r2SCAN+rVV10 run on BaCaBe4N4 (space group I422) finished: formation enthalpy = -1.20 eV per atom
DFT (r2SCAN) run on O₅Sc₂Tc (space group No. 15) finished: formation enthalpy = -3.00 eV per atom